compound & space group & case & method & result \\
\hline
monoclinic Ga$_2$O$_3$ & - & nitrogen at the oxygen position & the study of a defect (r²SCAN, against HSE06's band edges) & defect formation energy at mid-gap under the most favorable growth conditions 1.99 eV \\
Cd$_5$SeS$_4$ & R3m, No. 160 & lithium at the cadmium position & the study of a defect (r²SCAN+rVV10, against HSE06's band edges) & defect formation energy at mid-gap under the most favorable growth conditions 0.29 eV \\
CdSb$_2$ & I4$_1$22, No. 98 & chlorine at an interstitial site & the study of a defect (r²SCAN+rVV10, against HSE06's band edges) & defect formation energy at mid-gap under the most favorable growth conditions 0.96 eV; interstitial E$_f$ at E$_F$ = E$_g$/2 (elemental chemical potential) -1.11 eV \\
c-Zr3N4 & I-43d & interstitial Si & the study of a defect (r²SCAN, against HSE06's band edges) & defect formation energy at mid-gap under the most favorable growth conditions 6.30 eV; interstitial E$_f$ at E$_F$ = E$_g$/2 (elemental chemical potential) 3.31 eV \\